DFT results

Compound  Symmetry  Theory  Remark  Energy relative to the P-6m2 structure [meV/atom]
ZrSe  P63mc  RPA@r2SCAN  doubtful: it includes the strain energy of another functional's geometry  619.8
ordered Mg0.5Zn0.5O  R-3m  RPA@r2SCAN  -  -12.74